When Cr on the Li site (CrLi) in orthorhombic Li₂GeO₃ (space group No. 36) is calculated with r²SCAN with HSE06 band edges (remark: further charges may be stable), the unpaired-spin count for q = +3 is 2, the unpaired-spin count for q = +2 is 3, the unpaired-spin count for q = +1 is 4 and the unpaired-spin count for q = -1 is 4.